Simulation summary

## BaGa2O7B2 (R32)
r²SCAN results
formation energy from the elements: -2.52 eV/atom